DFT results

When cubic RuRhCuGe in F-43m is calculated with r²SCAN, the σ_abs/V for a small spherical nanoparticle in water at λ = 400–700 nm is 17 μm²/μm³ and the σ_abs/V for a small spherical nanoparticle in water at λ = 700–1350 nm is 7.0 μm²/μm³. We ran r²SCAN on rhombohedral Ba4Ru3NbO12 in R-3m and found that its mean Bader effective charge QB of Ba is 1.62 e, its mean Bader effective charge QB of Ru is 1.64 e, its mean Bader effective charge QB of Nb is 2.77 e and its mean Bader effective charge QB of O is -1.18 e. When tetragonal MnCo2Ga3 in P4/mmm is calculated with r²SCAN, the volume per atom is 12.4 A^3/atom. When orthorhombic Ca2Pt6BP in Pmmn is calculated with r²SCAN, the electronic density of states N(EF) with SO coupling is 0.34 per eV per atom and the E_coh with spin-orbit coupling is 5.26 eV per atom. When rhombohedral K6TeO6 in R-3 is calculated with r²SCAN, the calculated band-gap energy is 2.35 eV. We ran r²SCAN on orthorhombic Sc2Co5B4 in Fmmm and found that its main component Vzz of the EFG tensor at Sc is 2.56 ×10²¹ V/m², its ηQ(Sc) is 0.82, its magnitude of e²qQ/h at the Sc site is 13.6 MHz, its highest-frequency Sc NQR line is 2.71 MHz, its main component Vzz of the EFG tensor at B is 0.92 ×10²¹ V/m² and its ηQ(B) is 0.74. When tetragonal YRuIr2B in P4/mmm is calculated with r²SCAN, the intraband plasma frequency is 4.38 eV, the Fermi velocity vF (rms) is 5.82 ×10⁵ m/s, the figure of merit ρ0λ is 15.3 ×10⁻¹⁶ Ω m², the minimum plasma energy ħω_p is 4.07 eV, the maximum plasma frequency is 4.95 eV and the ρλ along the most favorable axis is 12.3 ×10⁻¹⁶ Ω m². We ran HSE on GeSi2P4 in P-42m and found that its calculated lowest direct bandgap is 0.40 eV, its bandgap calculated with spin–orbit coupling (SOC) is 0.40 eV and its calculated Eg^dir (with SOC) is 0.40 eV.